## B1 lead monoselenide
r2SCAN results
longitudinal speed of sound in a polycrystal: 3.362 km/s
transverse speed of sound in a polycrystal: 1.914 km/s
elastic Debye temperature: 205.0 K
experiment: longitudinal speed of sound = 3220 m/s (NaCl type), transverse speed of sound = 1760 m/s (NaCl type), Debye temperature = 138 K (200 K, calorimetric)